With GGA-PBE, we obtain for Ga3N2P in P3m1 a density of states within about 0.4 eV of the Fermi energy of 0.065 states/eV per atom.
With vdW-DF-C09, we obtain for a Li2TaNbO6(11-20) slab in R-3 (5.2-Å-thick slab) (remark: doubtful: it includes the strain energy of another functional's geometry) a surface energy per unit area of 1.29 J m-2.
With GGA-PBEsol, we obtain for Na2TiMoO6 in R3 (remark: doubtful) a hole effective mass (harmonic mean over directions) of 2.274 m0.
With PBE+rVV10L, we obtain for a neutral Si monovacancy in zinc blende SiSn (32 atoms per supercell) a total spin magnetic moment of the cell of 0.002 Bohr magnetons and a largest atomic spin magnetic moment of 0.000 Bohr magnetons.
Calculations on a sheet of Zn2AsBr in R3m (2 layers) with PBE+D3(BJ) (remark: doubtful) yield a WF of 4.05 eV.
With GGA-PBE, we obtain for S substituting for N (site 3 of 4) in Ga3AlN4 in P3m1 (site fraction 1/16) a cell parameter a of 3.243 angstrom, a cell parameter along the c axis of 10.57 angstrom, an average bond length at the dopant site (4 nearest neighbors) of 2.287 angstrom and a change in average atomic volume of 4.710 %.
With GGA-PBEsol, we obtain for the (11-20) surface of Nb2AlC MAX phase in P63/mmc (6.2 Å film) a WF of 3.20 eV.
With GGA-PBEsol, we obtain for an AuCu I(110) slab (6.1-Å-thick slab) a density of states within about 0.2 eV of the Fermi energy of 0.328 states/eV per atom.
Calculations on Ge8S4Te3Se in Cm with DFT-LDA (remark: doubtful: it includes the strain energy of another functional's geometry) yield a formation enthalpy of -0.18 eV per atom.
With PBE+D3(BJ), we obtain for HfZrSe2Te2 in P2/m an atomic volume of 26.5 A^3/atom.
With MACE-MPA-0 (machine-learned potential), we obtain for HfWCo in Fmmm a formation enthalpy of -0.13 eV per atom.
Calculations on Si2GeC in P-4m2 with AM05 (remark: doubtful: the cell and its end members may not have kept one structure) yield a mixing energy relative to SiGe and SiC in the F-43m structure of 406.9 meV per atom.
Calculations on an isolated sheet of Bi2Sb2TeSe5 with GGA-PBE yield a mean nearest-neighbor separation of 2.833 angstrom, a thickness d from the bottommost to the topmost atom of 7.260 angstrom, a cell parameter a of 4.157 angstrom, a b-axis lattice constant of 7.237 angstrom, a Te–neighbour distance averaged over the 3 closest atoms of 3.148 angstrom and a Se–neighbour distance averaged over the 3 closest atoms of 2.893 angstrom.
With DFT-LDA, we obtain for Sn2S3Te in P3m1 a density of states within about 0.4 eV of the Fermi energy of 0.276 states/eV per atom.
Calculations on MgHgZn4O6 in Cm with SevenNet-l3i5 (machine-learned potential) yield a G_VRH of 30.06 GPa, a VRH Young's modulus of 82.93 GPa, a highest Γ-point phonon frequency of the simulation cell of 564.9 cm⁻¹, a mixing energy relative to MgZn2O3 and HgZn2O3 in the Cm structure of 3.595 meV per atom, a ν_VRH of 0.379 and a vL (polycrystal) of 5.051 km s⁻¹.
With GGA-PBE, we obtain for a neutral Cu vacancy in 2H-GaCuO2 in P63/mmc (32-atom cell) an average outward movement of the atoms coordinating the defect site of 0.057 angstrom and a max. displacement of host atoms of 0.057 angstrom.